Relaxed structures from a DFT study of interstitial He at the 90° Shockley partial in C (Fd-3m)

They can include metastable forms and reference structures, such as a clean host or a free molecule. Learned potentials proposed many of the starting structures, and made any amorphous part.

The defect in the dipole's cell (C576He), relaxed in r2SCAN:
577
Lattice="12.3639 -12.4029 0.0097 13.8274 12.4029 -0.0127 0 0 10.0687" pbc="T T T"
C 12.926 -10.568 0.015
C 14.337 -10.037 0.016
C 9.914 -8.521 0.01
C 14.278 -8.492 0.012
C 11.364 -7.991 0.011
C 15.702 -7.961 0.009
C 6.919 -6.463 0.009
C 11.34 -6.439 0.008
C 15.689 -6.435 0.007
C 12.799 -5.924 0.008
C 12.819 -4.379 0.008
C 17.146 -4.41 0.007
C 14.285 -3.873 0.006
C 18.593 -3.925 0.019
C 5.401 -3.849 0.003
C 9.897 -3.842 0.005
C 18.629 -2.397 0.028
C 22.826 -2.421 0.001
C 9.96 -2.288 0.007
C 14.353 -2.33 0.004
C 2.361 -1.815 0.015
C 11.477 -1.79 0.006
C 2.197 -0.247 0.032
C 11.629 -0.244 0.016
C 0.709 0.264 0.015
C 4.981 0.317 0.046
C 13.114 0.26 0.002
C 13.253 1.806 0.004
C 22.377 1.768 -0.001
C 4.834 1.892 0.007
C 8.998 1.93 0.018
C 19.236 2.24 0.019
C 14.742 2.313 0
C 23.815 2.331 0
C 10.431 2.377 0.006
C 19.261 3.82 0.009
C 10.486 3.902 0.005
C 14.815 3.859 0.001
C 11.933 4.395 0.003
C 16.3 4.364 0.001
C 20.756 4.353 0.001
C 7.639 5.948 -0.001
C 11.955 5.927 0.003
C 16.318 5.921 0.001
C 9.08 6.438 0.012
C 13.401 6.44 0
C 17.788 6.443 0.002
C 9.075 7.948 0.026
C 13.383 7.982 -0.001
C 17.767 8.009 -0.002
C 10.502 8.463 -0.001
C 14.822 8.505 -0.002
C 14.757 10.052 -0.002
C 11.856 10.543 -0.009
C 20.073 -1.933 0.118
C 8.776 0.447 0.173
C 20.39 -0.451 0.412
C 7.274 0.458 0.842
C 21.916 -0.446 1.095
C 6.947 1.944 1.139
C 7.662 -3.814 1.233
C 7.674 -2.233 1.203
C 9.264 -1.74 1.249
C 18.074 -0.33 1.224
C 15.29 0.24 1.238
C 24.748 0.245 1.248
C 21.563 2.246 1.249
C 8.327 2.475 1.248
C 5.482 4.459 1.231
C 10.758 -10.585 1.268
C 12.18 -10.05 1.271
C 12.11 -8.503 1.269
C 16.426 -8.469 1.261
C 9.153 -8.02 1.268
C 13.545 -7.981 1.269
C 9.131 -6.448 1.264
C 13.525 -6.439 1.267
C 17.842 -6.439 1.255
C 19.285 -5.955 1.266
C 6.179 -5.94 1.269
C 10.604 -5.924 1.267
C 14.971 -5.925 1.266
C 19.29 -4.456 1.278
C 10.619 -4.365 1.266
C 14.991 -4.392 1.265
C 6.17 -4.348 1.259
C 20.721 -3.965 1.316
C 12.103 -3.86 1.267
C 16.441 -3.895 1.264
C 16.499 -2.36 1.26
C 3.13 -2.321 1.275
C 12.171 -2.313 1.267
C 17.946 -1.887 1.267
C 22.119 -1.942 1.262
C 4.59 -1.762 1.283
C 13.66 -1.808 1.262
C 13.796 -0.263 1.255
C 4.437 -0.199 1.343
C 9.516 -0.19 1.311
C 2.893 0.292 1.304
C 10.974 0.282 1.283
C 19.849 1.714 1.3
C 11.102 1.832 1.269
C 15.444 1.784 1.252
C 2.714 1.855 1.269
C 12.566 2.329 1.265
C 16.97 2.276 1.252
C 4.101 2.404 1.259
C 17.029 3.835 1.258
C 21.501 3.825 1.255
C 12.636 3.871 1.262
C 8.347 3.961 1.258
C 18.526 4.34 1.271
C 9.785 4.426 1.263
C 14.102 4.379 1.26
C 9.8 5.937 1.268
C 14.125 5.924 1.26
C 18.532 5.924 1.263
C 11.237 6.441 1.262
C 15.586 6.441 1.259
C 11.225 7.967 1.262
C 15.566 7.994 1.258
C 12.65 8.492 1.257
C 17.021 8.527 1.258
C 12.593 10.032 1.253
C 14.004 10.566 1.255
C 13.858 12.138 1.254
C 20.717 -2.467 1.354
C 19.494 0.145 1.444
C 7.371 -0.159 2.317
He 20.9 0.788 2.391
C 6.206 2.47 2.435
C 12.929 -10.568 2.531
C 14.339 -10.035 2.534
C 9.914 -8.521 2.526
C 14.278 -8.494 2.528
C 11.365 -7.991 2.527
C 15.701 -7.968 2.525
C 6.919 -6.467 2.526
C 11.341 -6.44 2.526
C 15.687 -6.443 2.524
C 8.392 -5.925 2.52
C 12.799 -5.925 2.525
C 17.123 -5.939 2.518
C 12.819 -4.38 2.524
C 17.135 -4.43 2.523
C 8.396 -4.34 2.511
C 18.573 -3.964 2.528
C 14.284 -3.874 2.523
C 5.433 -3.819 2.523
C 9.891 -3.836 2.525
C 18.588 -2.482 2.538
C 22.828 -2.405 2.529
C 9.943 -2.278 2.53
C 14.351 -2.332 2.52
C 5.391 -2.221 2.515
C 2.353 -1.817 2.529
C 11.471 -1.786 2.531
C 15.814 -1.836 2.516
C 7.021 -1.699 2.45
C 15.938 -0.286 2.502
C 24.057 -0.298 2.489
C 2.191 -0.246 2.538
C 11.622 -0.243 2.546
C 17.391 0.183 2.473
C 22.557 0.188 2.455
C 0.714 0.264 2.522
C 13.119 0.261 2.529
C 17.649 1.737 2.534
C 13.256 1.806 2.522
C 22.385 1.778 2.498
C 4.809 1.942 2.526
C 8.967 1.879 2.517
C 14.747 2.311 2.517
C 23.818 2.33 2.51
C 10.416 2.354 2.524
C 19.26 3.812 2.548
C 10.478 3.892 2.522
C 14.818 3.858 2.517
C 6.203 3.967 2.472
C 20.757 4.344 2.522
C 11.93 4.389 2.52
C 16.303 4.364 2.517
C 7.633 4.455 2.509
C 11.953 5.923 2.52
C 16.321 5.925 2.516
C 7.639 5.955 2.521
C 9.082 6.438 2.531
C 13.399 6.438 2.518
C 17.796 6.449 2.518
C 9.079 7.944 2.546
C 13.382 7.98 2.516
C 17.778 8.026 2.514
C 10.501 8.468 2.526
C 14.82 8.503 2.515
C 14.754 10.05 2.513
C 11.857 10.542 2.51
C 8.823 0.318 2.553
C 19.233 2.233 2.573
C 19.966 -1.945 2.654
C 5.03 0.445 2.698
C 19.605 -0.47 2.969
C 6.521 0.453 3.376
C 18.132 -0.458 3.614
C 21.958 -0.325 3.749
C 6.85 1.933 3.67
C 10.75 -10.589 3.785
C 12.176 -10.053 3.79
C 12.108 -8.506 3.787
C 16.424 -8.464 3.788
C 9.161 -8.009 3.786
C 13.544 -7.983 3.787
C 9.137 -6.443 3.781
C 13.524 -6.442 3.785
C 17.844 -6.439 3.775
C 6.178 -5.942 3.784
C 10.606 -5.922 3.783
C 14.968 -5.929 3.783
C 19.285 -5.949 3.788
C 6.17 -4.352 3.778
C 10.621 -4.365 3.782
C 14.987 -4.398 3.783
C 19.291 -4.446 3.797
C 20.726 -3.957 3.821
C 12.105 -3.86 3.783
C 16.433 -3.906 3.781
C 7.658 -3.816 3.769
C 16.484 -2.383 3.78
C 3.12 -2.331 3.781
C 12.175 -2.315 3.784
C 7.666 -2.23 3.751
C 17.914 -1.939 3.77
C 22.094 -1.896 3.782
C 4.558 -1.763 3.779
C 13.664 -1.808 3.78
C 9.225 -1.741 3.809
C 13.8 -0.262 3.782
C 4.288 -0.192 3.841
C 15.286 0.241 3.769
C 24.744 0.245 3.759
C 2.843 0.286 3.807
C 10.925 0.289 3.817
C 11.093 1.832 3.788
C 15.439 1.787 3.778
C 2.709 1.859 3.787
C 12.564 2.327 3.78
C 16.957 2.285 3.776
C 21.594 2.292 3.793
C 4.101 2.419 3.787
C 8.292 2.395 3.759
C 17.024 3.841 3.778
C 21.527 3.846 3.78
C 8.33 3.924 3.767
C 12.636 3.871 3.779
C 18.523 4.348 3.79
C 9.776 4.408 3.779
C 14.103 4.378 3.777
C 5.485 4.455 3.752
C 9.794 5.928 3.784
C 14.125 5.923 3.776
C 18.53 5.926 3.78
C 11.236 6.433 3.779
C 15.585 6.439 3.775
C 11.225 7.959 3.778
C 15.564 7.991 3.773
C 12.65 8.49 3.775
C 17.016 8.522 3.772
C 12.594 10.033 3.771
C 14.007 10.567 3.772
C 13.864 12.137 3.764
C 20.715 -2.451 3.856
C 9.37 -0.194 3.857
C 20.122 1.723 3.871
C 20.479 0.163 4.023
C 6.429 -0.178 4.83
C 9.912 -8.524 5.046
C 14.278 -8.493 5.047
C 11.363 -7.992 5.046
C 15.701 -7.961 5.044
C 6.919 -6.464 5.045
C 11.34 -6.44 5.044
C 15.689 -6.435 5.042
C 8.394 -5.928 5.037
C 12.799 -5.925 5.043
C 17.129 -5.929 5.036
C 12.819 -4.38 5.042
C 17.146 -4.411 5.042
C 8.4 -4.349 5.027
C 14.285 -3.873 5.041
C 5.401 -3.849 5.037
C 9.897 -3.843 5.039
C 22.826 -2.422 5.037
C 5.343 -2.293 5.028
C 9.96 -2.288 5.042
C 14.353 -2.33 5.039
C 11.477 -1.79 5.041
C 15.824 -1.835 5.033
C 6.797 -1.725 4.962
C 15.992 -0.292 5.002
C 24.09 -0.289 5.018
C 17.545 0.19 4.962
C 22.641 0.188 4.987
C 13.115 0.26 5.037
C 17.694 1.737 5.009
C 13.253 1.806 5.039
C 22.373 1.76 5.042
C 4.834 1.892 5.041
C 14.743 2.313 5.035
C 23.811 2.329 5.04
C 10.431 2.377 5.04
C 6.208 2.45 4.968
C 19.265 3.815 5.049
C 10.486 3.902 5.039
C 14.816 3.858 5.036
C 6.198 3.956 5.001
C 20.756 4.35 5.038
C 7.632 4.445 5.024
C 11.933 4.395 5.037
C 16.301 4.364 5.036
C 7.638 5.947 5.033
C 11.955 5.927 5.037
C 16.318 5.921 5.035
C 9.08 6.437 5.046
C 13.401 6.44 5.035
C 17.789 6.442 5.037
C 13.384 7.981 5.034
C 17.768 8.009 5.032
C 10.502 8.462 5.034
C 14.822 8.505 5.033
C 14.758 10.052 5.033
C 11.856 10.541 5.026
C 12.926 -10.569 5.051
C 14.337 -10.037 5.052
C 18.593 -3.926 5.054
C 18.629 -2.399 5.063
C 2.361 -1.815 5.051
C 2.197 -0.247 5.068
C 11.629 -0.244 5.051
C 0.71 0.264 5.052
C 4.981 0.317 5.081
C 8.998 1.93 5.052
C 19.255 2.232 5.069
C 9.076 7.946 5.06
C 20.073 -1.938 5.155
C 8.776 0.447 5.208
C 20.402 -0.46 5.455
C 7.274 0.458 5.877
C 21.898 -0.448 6.13
C 7.674 -2.233 6.237
C 6.947 1.944 6.173
C 10.75 -10.588 6.305
C 12.176 -10.052 6.308
C 12.108 -8.505 6.305
C 16.426 -8.47 6.296
C 9.148 -8.027 6.303
C 13.545 -7.982 6.304
C 9.129 -6.45 6.299
C 13.525 -6.44 6.302
C 17.842 -6.439 6.29
C 19.285 -5.956 6.301
C 6.179 -5.939 6.303
C 10.603 -5.926 6.302
C 14.971 -5.925 6.3
C 19.291 -4.457 6.312
C 10.618 -4.366 6.301
C 14.992 -4.391 6.299
C 6.17 -4.348 6.293
C 12.102 -3.86 6.301
C 16.443 -3.894 6.299
C 7.662 -3.814 6.268
C 16.503 -2.357 6.296
C 3.13 -2.321 6.309
C 12.171 -2.314 6.302
C 17.954 -1.882 6.304
C 22.117 -1.945 6.298
C 4.59 -1.762 6.317
C 13.661 -1.808 6.297
C 9.263 -1.74 6.283
C 13.797 -0.264 6.289
C 18.096 -0.321 6.267
C 9.516 -0.19 6.346
C 15.294 0.24 6.273
C 24.74 0.244 6.285
C 2.893 0.292 6.339
C 10.973 0.282 6.317
C 11.102 1.832 6.303
C 15.447 1.784 6.287
C 2.714 1.855 6.303
C 21.537 2.219 6.304
C 12.566 2.329 6.299
C 16.976 2.275 6.287
C 4.102 2.403 6.294
C 8.327 2.475 6.283
C 17.03 3.835 6.292
C 21.493 3.817 6.294
C 12.636 3.872 6.296
C 8.347 3.96 6.293
C 18.527 4.339 6.306
C 9.785 4.426 6.297
C 14.102 4.379 6.294
C 5.482 4.459 6.266
C 9.8 5.937 6.303
C 14.125 5.925 6.294
C 18.532 5.924 6.297
C 11.237 6.44 6.297
C 15.586 6.441 6.293
C 11.225 7.966 6.297
C 15.566 7.994 6.292
C 12.649 8.492 6.293
C 17.021 8.527 6.292
C 12.591 10.033 6.288
C 14.003 10.566 6.29
C 13.855 12.137 6.29
C 20.722 -3.969 6.35
C 20.718 -2.474 6.389
C 4.437 -0.199 6.378
C 19.901 1.697 6.369
C 19.549 0.156 6.508
C 7.371 -0.158 7.351
C 8.395 -4.34 7.545
C 5.391 -2.22 7.549
C 7.021 -1.698 7.485
C 15.943 -0.285 7.535
C 24.037 -0.294 7.519
C 17.401 0.187 7.507
C 22.49 0.197 7.48
C 22.336 1.76 7.536
C 14.746 2.312 7.55
C 23.798 2.32 7.544
C 6.206 2.47 7.47
C 6.203 3.966 7.507
C 7.633 4.455 7.544
C 17.778 8.026 7.548
C 14.819 8.503 7.55
C 14.753 10.05 7.548
C 11.85 10.546 7.544
C 12.928 -10.568 7.566
C 14.338 -10.035 7.568
C 9.906 -8.528 7.56
C 14.278 -8.494 7.563
C 11.361 -7.996 7.561
C 15.701 -7.968 7.559
C 6.918 -6.465 7.56
C 11.339 -6.442 7.56
C 15.687 -6.442 7.558
C 8.391 -5.924 7.554
C 12.798 -5.926 7.56
C 17.124 -5.938 7.553
C 12.819 -4.381 7.559
C 17.137 -4.428 7.558
C 18.576 -3.962 7.563
C 14.284 -3.873 7.557
C 5.433 -3.819 7.557
C 9.891 -3.836 7.559
C 18.594 -2.477 7.573
C 22.825 -2.405 7.563
C 9.943 -2.278 7.564
C 14.352 -2.331 7.554
C 2.352 -1.817 7.563
C 11.471 -1.786 7.565
C 15.817 -1.834 7.551
C 2.19 -0.246 7.573
C 11.622 -0.243 7.579
C 0.713 0.264 7.557
C 8.823 0.318 7.587
C 13.118 0.261 7.563
C 17.654 1.738 7.568
C 13.256 1.806 7.556
C 4.809 1.942 7.56
C 8.966 1.879 7.551
C 19.248 2.233 7.614
C 10.416 2.354 7.558
C 19.261 3.814 7.583
C 10.478 3.892 7.556
C 14.818 3.859 7.551
C 20.755 4.347 7.557
C 11.93 4.389 7.555
C 16.303 4.365 7.551
C 11.953 5.923 7.554
C 16.321 5.925 7.55
C 7.639 5.954 7.555
C 9.082 6.437 7.566
C 13.399 6.438 7.552
C 17.795 6.45 7.552
C 9.079 7.942 7.581
C 13.382 7.98 7.551
C 10.5 8.468 7.56
C 19.975 -1.946 7.684
C 5.031 0.445 7.732
C 19.646 -0.458 7.98
C 6.521 0.453 8.41
C 18.14 -0.449 8.646
C 6.85 1.933 8.705
C 10.744 -10.589 8.816
C 12.174 -10.053 8.821
C 12.107 -8.506 8.82
C 16.424 -8.464 8.822
C 9.159 -8.009 8.819
C 13.544 -7.983 8.821
C 9.136 -6.443 8.815
C 13.524 -6.442 8.819
C 17.844 -6.438 8.809
C 6.178 -5.94 8.818
C 10.606 -5.922 8.817
C 14.968 -5.928 8.817
C 19.286 -5.949 8.823
C 6.169 -4.351 8.812
C 10.621 -4.365 8.816
C 14.988 -4.397 8.817
C 19.292 -4.446 8.832
C 12.105 -3.86 8.817
C 16.435 -3.904 8.815
C 7.658 -3.815 8.803
C 16.488 -2.38 8.813
C 3.12 -2.33 8.815
C 12.175 -2.315 8.818
C 7.666 -2.23 8.785
C 17.921 -1.932 8.802
C 22.091 -1.893 8.816
C 4.558 -1.763 8.813
C 13.663 -1.808 8.814
C 9.225 -1.74 8.843
C 13.8 -0.262 8.815
C 21.944 -0.317 8.777
C 15.284 0.242 8.8
C 24.735 0.246 8.789
C 2.843 0.286 8.841
C 11.093 1.832 8.822
C 15.437 1.788 8.81
C 2.709 1.859 8.82
C 12.564 2.327 8.814
C 16.953 2.287 8.807
C 21.583 2.293 8.822
C 4.101 2.419 8.82
C 8.292 2.395 8.793
C 17.023 3.842 8.811
C 21.524 3.849 8.813
C 8.33 3.924 8.802
C 12.636 3.871 8.813
C 9.776 4.408 8.813
C 14.102 4.378 8.811
C 18.521 4.352 8.822
C 5.485 4.455 8.786
C 9.794 5.927 8.819
C 14.125 5.923 8.81
C 18.529 5.928 8.813
C 11.236 6.433 8.813
C 15.585 6.439 8.809
C 11.224 7.959 8.812
C 15.564 7.991 8.807
C 12.649 8.491 8.809
C 17.016 8.522 8.807
C 12.592 10.035 8.804
C 14.005 10.567 8.805
C 13.86 12.137 8.795
C 20.726 -3.957 8.855
C 20.716 -2.451 8.89
C 4.288 -0.192 8.875
C 9.37 -0.194 8.891
C 10.924 0.289 8.851
C 20.124 1.726 8.888
C 20.492 0.179 9.027
C 6.429 -0.178 9.865
C 6.797 -1.725 9.996
C 15.987 -0.291 10.033
C 24.089 -0.287 10.049
C 17.533 0.191 9.991
C 22.641 0.193 10.014
C 17.682 1.74 10.037
C 6.208 2.45 10.002
C 6.198 3.956 10.035
C 8.394 -5.926 10.071
C 17.13 -5.929 10.07
C 8.4 -4.349 10.061
C 5.343 -2.293 10.062
C 15.823 -1.835 10.065
C 7.632 4.445 10.058
